Computed values

According to PBEsol, tetragonal ordered In0.8Ga0.2As (space group I-4m2) has a formation energy per atom of -0.20 eV atom⁻¹.
According to HSE06, tetragonal Co4Hf5Nb2V (space group I4/mmm) (remark: doubtful: it includes the strain energy of another functional's geometry) has a formation energy per atom of -0.23 eV atom⁻¹.
At the HSE06 level, PdTl2Cl6 (space group Fm-3m) shows a formation energy per atom of -0.78 eV atom⁻¹.
According to vdW-DF2, orthorhombic MgPd3Sr3 (space group Cmcm) (remark: doubtful: it includes the strain energy of another functional's geometry) has a formation energy per atom of -0.76 eV atom⁻¹.
At the PBEsol level, Ru5NiIr5Co (space group Imm2) shows a formation energy per atom of 0.03 eV atom⁻¹.
According to r²SCAN+rVV10, TiHf2S6 (space group P-31m) has a formation energy per atom of -1.77 eV atom⁻¹.
At the r²SCAN level, tetragonal AlGa5Sr (space group P4mm) shows a formation energy per atom of -0.26 eV atom⁻¹.
At the SevenNet-l3i5+D3(BJ) (machine-learned potential) level, tetragonal CsFI (space group I4/mmm) shows a formation energy per atom of -2.04 eV atom⁻¹.
At the optB88-vdW level, orthorhombic GeHf2NbSi2Zr3 (space group Amm2) (remark: doubtful: it includes the strain energy of another functional's geometry) shows a formation energy per atom of -0.56 eV atom⁻¹.
When OZn (zincite, P63mc) is measured, the formation enthalpy is -348 kJ/mol (298 K). According to PBEsol, tetragonal OZn (space group I4/m) has a formation energy per atom of -1.38 eV atom⁻¹.
According to OFR2, tetragonal Al5Ni4Ru (space group P4/mmm) (remark: doubtful: it includes the strain energy of another functional's geometry) has a formation energy per atom of -0.66 eV atom⁻¹.
At the optB88-vdW level, tetragonal AuRu2Sc3 (space group P4/mmm) (remark: doubtful: it includes the strain energy of another functional's geometry) shows a formation energy per atom of -0.79 eV atom⁻¹.
According to PBEsol, Co2Pt2Ni4SiGe3 (space group I4mm) has a formation energy per atom of -0.37 eV atom⁻¹.
At the PET-MAD-S 1.6 (machine-learned potential) level, tetragonal MoPdVW (space group I4mm) shows a formation energy per atom of -0.07 eV atom⁻¹.
According to r²SCAN, orthorhombic BiO3Y (space group Pna2_1) has a formation energy per atom of -2.59 eV atom⁻¹.
At the PET-OMat-S (machine-learned potential) level, orthorhombic Ag3AuLa3 (space group Imm2) shows a formation energy per atom of -0.42 eV atom⁻¹.
At the HSE06 level, monoclinic AlAu8Pd2 (space group C2/m) (remark: doubtful: it includes the strain energy of another functional's geometry) shows a formation energy per atom of -0.17 eV atom⁻¹.
According to PET-OMat-S (machine-learned potential), In2Ga2AlN5 (space group C2) has a formation energy per atom of -0.45 eV atom⁻¹.
According to PET-OMAD-S (machine-learned potential), tetragonal Pd4Pt5Ru (space group P4/mmm) has a formation energy per atom of -0.04 eV atom⁻¹.
At the r²SCAN level, monoclinic CaRb2SSe3Zn2 (space group Cm) shows a formation energy per atom of -1.41 eV atom⁻¹.
At the MACE-MPA-0 (machine-learned potential) level, tetragonal Co2Ga2Y (space group I4/mmm) shows a formation energy per atom of -0.43 eV atom⁻¹.
According to r²SCAN, Ag2Au6Al (space group Immm) has a formation energy per atom of -0.12 eV atom⁻¹.
According to HSE06, tetragonal Pd4Zn5Zr (space group P4/mmm) (remark: doubtful: it includes the strain energy of another functional's geometry) has a formation energy per atom of -0.62 eV atom⁻¹.
At the r²SCAN level, tetragonal Se4SiY5 (space group I4/m) shows a formation energy per atom of -1.90 eV atom⁻¹.